{"formula": "adsorbate-free Ru(0001)", "case": "C atom (bonded to 3 H and C; one of 2 alike) of intact adsorbed acetone, coverage 0.99 per nm²", "xc": "PBEsol ΔSCF on r2SCAN+rVV10 geometries", "remark": "not checked against measurements", "core-level C 1s binding-energy shift (relative to C bonded to 3 H and C in gaseous acetone, after adding the adsorbate-free surface's work function) [eV]": -1.61}
{"formula": "trimethylsilylated α-cristobalite SiO2(101) (2.4 OSiMe3/nm², 2.4 OH/nm²)", "case": "C atom (in C7H6O; bonded to H and 2 C; one of 5 alike) of reacted benzaldehyde (turned into C8H9O (with CH3 from the slab, on Si)), coverage 0.61 per nm²", "xc": "HSE06 ΔSCF on r2SCAN+rVV10 geometries", "remark": "not checked against measurements; one of several forms of this termination; other products may be lower", "core-level C 1s binding-energy shift (relative to C bonded to H and 2 C in gaseous benzaldehyde, 1.39 and 1.39 Å from its heavy neighbours) [eV]": -1.66}
{"formula": "OH-terminated amorphous HfO2 (6.7 OH nm⁻²)", "case": "C atom (bonded to 3 H and C) of intact adsorbed EtSH, coverage 0.84 per nm²", "xc": "PBEsol ΔSCF on r2SCAN+rVV10 geometries", "remark": "not checked against measurements; one small patch, and a learned potential made the glass", "C 1s BE shift referenced to C with 3 H and one C as bonded neighbours in ethanethiol vapour [eV]": -1.26}
{"formula": "bare Mo(110)", "case": "C atom (in CH3S; bonded to 3 H and S) of reacted MeSH (split into CH3S (on Mo) and H (on Mo)), coverage 0.89 per nm²", "xc": "RPBE ΔSCF on r2SCAN+rVV10 geometries", "remark": "not checked against measurements; other products may be lower", "core-level C 1s binding-energy shift (relative to C bonded to 3 H and S in gaseous MeSH, after adding the adsorbate-free surface's work function) [eV]": -2.20}